Formula	Symmetry	Theory	Result
Rb2PaS3	C2/m	r2SCAN+rVV10 shifted to the HSE06 gap	index of refraction at 589 nm for light polarized perpendicular to the ab-plane 2.05; n (E ∥ b, λ = 589 nm) 2.12; real part of the refractive index for E ∥ a at 589 nm 2.13
CoGe4	P3121	r2SCAN	ε2^inter(3 eV) 31; ε2^inter(5 eV) 11
Rh6RuV	P4/mmm	r2SCAN	size of the Ru NMR quadrupolar coupling CQ 11.2 MHz; highest ν_NQR(Ru) 3.37 MHz
Pb2TlNaCl6	R3	r2SCAN+rVV10	computed smallest direct gap 3.84 eV; bandgap calculated with spin–orbit coupling (SOC) 2.70 eV